Nb6WPt (I4/mmm, No. 139); r²SCAN+D3(BJ)+SOC; volume per atom 17.1 Å³/atom
TaTi2Mo9 (Immm, No. 71); EAM (force field); polycrystalline shear wave velocity 3.246 km/s; Debye temperature from elastic constants 427.9 K
LaRu2Zn2C (P4/mmm); hybrid DFT (HSE06); lowest optical phonon frequency at Γ (imaginary shown as negative) 111.1 cm⁻¹
Y2Hf2Ru3Ir (I4mm, No. 107); MACE-MPA-0 (machine-learned potential); bulk elastic modulus 159 GPa